At the DFT-PBEsol level, Mo2 N3 W1 (C2/m) (C2/m-type order, 50% pairs of dissimilar atoms) shows a density of electronic states g(E) within roughly 0.4 eV on either side of the Fermi level of 0.466 states/eV per atom.
According to DFT (LDA), As2ScB3N6 (P3m1) (on the lattice of As2AlB3N6) has a density of electronic states g(E) within roughly 0.4 eV on either side of the Fermi level of 0.244 states/eV per atom.
At the DFT (LDA) level, Ta3AlC2 MAX phase ([0001] axis strained uniaxially by -1.5%) shows a density of electronic states g(E) within roughly 0.4 eV on either side of the Fermi level of 0.213 states/eV per atom, a strain energy of 3.305 meV per atom and a uniaxial tensile stress (negative in compression) of -5.117 GPa.
At the DFT-r2SCAN level, Hf1 Se1 Te1 (P3m1) shows a density of electronic states g(E) within roughly 0.4 eV on either side of the Fermi level of 0.152 states/eV per atom.